[PBE0] InBN2 [P3m1]: calculated band gap = 2.62 eV
[HSEsol] zinc blende SiGe: calculated band gap = 1.11 eV [expt.: Si0.5Ge0.5 (alloy, amorphous): optical gap = 1.43 eV (film, hydrogenated a-Si,Ge:H, about 50 at.% Ge, magnetron sputtered, Tauc plot)]
[DFT-LDA] BiAsSe2Te, freestanding sheet, strained -2% along both in-plane axes: calculated band gap = 0.95 eV
[HSE03] Bi3InN4 [I4/mmm], on the lattice of Y3InN4: calculated band gap = 0.00 eV
[revTPSS] pyrochlore Bi2Sn2O7, +2% uniaxial strain parallel to [001]: calculated band gap = 2.63 eV [expt.: unstrained Bi2Sn2O7 (phase not stated): optical gap = 2.79 eV (powder, direct-transition Tauc plot, UV-vis diffuse reflectance)]
[HSE06@PBE] alpha-Ge3N4: calculated band gap = 3.35 eV
[PW91] Sc2GaAlO6 [P-6m2, #187], pressure: 16 GPa: calculated band gap = 3.87 eV
[r²SCAN] MgEu [Pm-3m, #221], -1% uniaxial strain parallel to [001]: calculated band gap = 0.00 eV